r2SCAN ΔSCF gives a Zn atom (neighbours O at 1.94, 1.96 and 2.07 Å; H at 1.62 Å; nearest metal Ga at 2.85 Å; 1.62 Å from the defect) at interstitial H (charge -1; as H on metal; nearest metals Zn at 1.6 Å, Ga at 1.8 Å, Ga at 2.7 Å, In at 3.1 Å and Ga at 3.3 Å) in non-crystalline InGaZnO₄ (remark: not checked against measurements; a learned potential made the glass; usually not the lowest form at this charge; without the cell's charged background, about 0.2 eV higher per unit of positive charge) a zinc 2p core-level binding energy minus its mean value in the film without defects of 0.19 eV. r2SCAN on r2SCAN+rVV10 geometries predicts that a surface Ti atom (bonded to 8 Si, and to N of the adsorbate; level with the adsorbate-free surface's top heavy atom) beside intact adsorbed pyrrole on clean C54 TiSi₂(001) surface (coverage 0.64 per nm²) (remark: the thin slab distorts; the surface is metastable, as it has a lower form) has a ground-state Bader charge of Ti of 1.32 e and a Bader charge of Ti with the core hole (hole charge included) of 0.92 e. HSE06 ΔSCF on r2SCAN geometries gives a Zn atom (neighbours O at 1.99, 2.02, 2.06, 2.08 and 2.09 Å; nearest metal In at 2.92 Å) in amorphous indium gallium zinc oxide with an atomic ratio of In:Ga:Zn = 10:1:1 (defect-free, quenched sample 4) (remark: not checked against measurements; a learned potential made the glass) a zinc 2p core-level binding energy minus its mean value in the film without defects of -0.18 eV. TASK gives B₂Ir₃Lu in P6/mmm (remark: not checked against measurements; the lattice has imaginary phonons at 295 K in one or more functionals) a G/A (ballistic) across (0001) of 0.695 ×10¹⁵ S/m², a G/A (ballistic) across (101̄0) of 0.341 ×10¹⁵ S/m², a G/A (ballistic) across (112̄0) of 0.343 ×10¹⁵ S/m², a G/A (ballistic) across (101̄1) of 0.631 ×10¹⁵ S/m² and an orientation-averaged ballistic conductance per unit area of 0.495 ×10¹⁵ S/m².